- ZnSnAs<sub>2</sub> [R3m, No. 160]: DFT (LDA) (remark: doubtful: it includes the strain energy of another functional's geometry) energy relative to the I-42d structure 35.56 meV/atom
- CsGeF3 [R3c]: DFT-r2SCAN density 3.979 g/cm³, mean distance to the nearest neighbour 2.095 Å, lattice constant a 7.030 Å, lattice constant c 15.36 Å, mean distance from the Ge site to its 6 nearest neighbours 2.462 Å
- wurtzite CdSe [P63mc], +3.38% shear strain between [1-100] and [0001]: DFT-PBEsol energy relative to the unstrained cell 1.290 meV/atom, shear stress 0.435 GPa
- Mg5Zn2O7 [I4/mmm], at 5 GPa: PET-MAD-S 1.6+D3(BJ) (machine-learned potential) mean lattice thermal conductivity at 300 K 24.95 W/(m K), lattice thermal conductivity across the c axis at 300 K 29.26 W/(m K), mean lattice thermal conductivity at 300 K with a single isotope of each element 26.17 W/(m K)
- 211 MAX phase Zr<sub>2</sub>AlC: TM calculated band gap 0.0 eV
- FeCo<sub>3</sub>Pd<sub>2</sub> [P2/m, No. 10]: PET-OMat-S (machine-learned potential) formation energy 0.0 eV per atom
- TaS<sub>2</sub>H [R3m, No. 160]: rev-vdW-DF2 formation energy -1.0 eV per atom
- AuCuAsO<sub>4</sub> [I-4, No. 82]: MGGAC density of states within about 0.2 eV of the Fermi level 0.443 states/eV per atom
- Hg<sub>3</sub>Cd<sub>3</sub>S<sub>5</sub>Se [P3m1, No. 156]: PET-OMAD-S (machine-learned potential) formation energy -0.4 eV per atom
- Ba<sub>2</sub>InPO<sub>6</sub> [Fm-3m, No. 225]: DFT-r2SCAN lowest optical phonon at the zone centre (negative if imaginary) 143.9 cm⁻¹
- Cd<sub>2</sub>Be<sub>2</sub>STe<sub>3</sub> [P3m1, No. 156]: DFT-r2SCAN volume 26 Å³ per atom
- NbB<sub>2</sub> [R-3m, No. 166]: RPA@r2SCAN formation energy -0.3 eV per atom; vs experiment: NbB2 (P6/mmm): formation enthalpy -251 kJ/mol (298 K)